Simulation summary

HSE06 run on Hg3S2F2 (space group I2_13), O_F, O doping level: 25% finished: M_tot per cell = 1 μB, highest spin moment of any atom = 0.708 μB
PBEsol run on Ti2HfMg3N6 (space group C2/m), Si_N (site 2 of 2), 1 in every 18 substituted (remark: doubtful) finished: M_tot per cell = 0.117 μB, highest spin moment of any atom = 0.032 μB
r2SCAN+rVV10 run on Al2Fe3Si3 (space group P-1), Pd_Fe (8-fold site), 1 in every 12 substituted finished: M_tot per cell = 2 μB, highest spin moment of any atom = 0.940 μB
TASK run on TlAlI4 (space group P21/c), Se substituting for I (site 1 of 4), 1 in 16 finished: M_tot per cell = 1.013 μB, highest spin moment of any atom = 0.435 μB
PBEsol+D3(BJ) run on Li2B2S5 (space group Cmcm), Ge_B, 1 in every 8 substituted finished: M_tot per cell = 1 μB, highest spin moment of any atom = 0.149 μB
SOGGA11-X run on PtSnTi2S8 (space group P3m1), Sn_S (q = 0) (site 5 of 8), 36-atom simulation cell (remark: doubtful) finished: M_tot per cell = 0.500 μB, highest spin moment of any atom = 0.152 μB
PBEsol run on PtCu3 (space group Pm-3m), V substituting for Pt, 1 in 8 (remark: doubtful) finished: M_tot per cell = 2.515 μB
SOGGA run on Cu3N (space group Pm-3m), Cr substituting for Cu, 1 in 24 (remark: doubtful: the moment doesn't fit the electron count, so bands are partly filled on this k-mesh) finished: M_tot per cell = 3.758 μB, highest spin moment of any atom = 3.094 μB
PBEsol run on InPdZrLi (space group F-43m), Zr_Li (q = 0), 32-atom simulation cell (remark: doubtful: the moment doesn't fit the electron count, so bands are partly filled on this k-mesh) finished: M_tot per cell = 2.846 μB, highest spin moment of any atom = 0.993 μB
r2SCAN run on Rh3HfB (space group Pm-3m), V_Hf (q = 0), 35-atom simulation cell (remark: doubtful: the moment doesn't fit the electron count, so bands are partly filled on this k-mesh) finished: M_tot per cell = 1.309 μB, highest spin moment of any atom = 0.074 μB
r2SCAN run on USbTe (space group P4/nmm), V_Sb (q = 0), 24-atom simulation cell (remark: doubtful) finished: M_tot per cell = 21.92 μB
r2SCAN+D3(BJ) run on chalcopyrite InAgS2, Sc_Ag, 1 in every 8 substituted (remark: doubtful: the moment doesn't fit the electron count, so bands are partly filled on this k-mesh) finished: M_tot per cell = 0.840 μB, highest spin moment of any atom = 0.267 μB